compound & symmetry & case & method & remark & net spin moment [Bohr magnetons per atom] \\
\hline
GdPt$_3$ intermetallic & Pm$\bar{3}$m & (111) face, 4.7 Å film & GGA-PBE & - & 1.76 \\
manganese arsenide (MnAs) & Pnma & (100) face, 8.1 Å film & GGA-PBEsol & - & 1.35 \\
CoPtAuCu intermetallic & Pmm2 & (110) face, 8.9 Å film & GGA-PBEsol & - & 0.57 \\
manganese molybdate (MnMoO$_4$) & P2/c & (001) face, 9.5 Å film & LDA & not the ground state & 0.52 \\